{"compound": "HfSn2S5Se", "space_group": "Cm", "method": "MS1", "average electron effective mass [m_e]": 0.86}
{"compound": "Ba3SrI4Br4", "space_group": "Pm", "method": "DFT (PBEsol)", "average electron effective mass [m_e]": 0.51}
{"compound": "LuHTeSe", "space_group": "Pm", "method": "r²SCAN+D3(BJ)", "average electron effective mass [m_e]": 0.65}
{"compound": "Sc2SSe2", "space_group": "Immm", "method": "mTASK", "average electron effective mass [m_e]": 0.53}
{"compound": "BNbO4", "space_group": "F-43m", "method": "DFT (PBEsol)", "remark": "doubtful", "average electron effective mass [m_e]": 2.59}
{"compound": "LiRhS2", "space_group": "R-3m", "method": "DFT (PBEsol)", "remark": "doubtful", "average electron effective mass [m_e]": 0.73}
{"compound": "ScBrI2", "space_group": "Cm", "method": "rVV10", "remark": "doubtful", "average electron effective mass [m_e]": 3.11}
{"compound": "LiZrPtIn", "space_group": "F-43m", "method": "vdW-DF3-opt2", "average electron effective mass [m_e]": 1.36}
{"compound": "MgZnSn2P3Sb", "space_group": "P1", "method": "SG4", "average electron effective mass [m_e]": 0.07}
{"compound": "Mg2ZnS2Se", "space_group": "Cmc21", "method": "optB86b-vdW", "average electron effective mass [m_e]": 0.21}
{"compound": "Sr2ScTaO6", "space_group": "P4/mmm", "method": "SOGGA", "average electron effective mass [m_e]": 0.56}
{"compound": "Mg2TaN3", "space_group": "C2/c", "method": "r2SCAN meta-GGA", "average electron effective mass [m_e]": 0.61}
{"compound": "Li2MgSiSe4", "space_group": "I-4", "method": "DFT (PBEsol)", "remark": "doubtful", "average electron effective mass [m_e]": 0.66}
{"compound": "NaBaAgSnTe3S", "space_group": "P1", "method": "TASK", "average electron effective mass [m_e]": 0.60}
{"compound": "YScInN3", "space_group": "Imm2", "method": "mTASK", "average electron effective mass [m_e]": 0.44}
{"compound": "Ga2TeSH2", "space_group": "P1", "method": "GLLB-SC", "average electron effective mass [m_e]": 0.35}